First-principles data

1. HoAu₄ (I4/m): DFT (r2SCAN) crystal density 16.73 g cm⁻³, energy above the lowest-energy combination of other phases -15 meV/atom, DOS(EF) 0.29 per eV per atom